Calculated properties

Formula; System; Functional; Remark; Force on the projectile [eV/Å]; Distance from the projectile to the nearest Cu atom [Å]; Depth of the projectile (below the host's highest atom, negative above it) [Å]
bare Cu(111); one impact of a neutral 5 eV O atom, incident along the normal, on a line that passes 0.71 Å from Cu at the top and 1.90 Å from Cu at the top, slab at 0 K, at the moment of the greatest force on the projectile; r2SCAN molecular dynamics; one trajectory, not a mean; 32.8; 1.32; -1.05